crystal & symmetry & system & method & calculated direct band gap [eV] \\
\hline
CCl3F3Si & C2/m & at 1.5 GPa & HSE06+D3 & 7.810 \\
intermetallic Ba2MgBi2 & Cmc2_1 & -1.6% uniaxial strain along [010] & hybrid DFT (HSE06) & 0.942 \\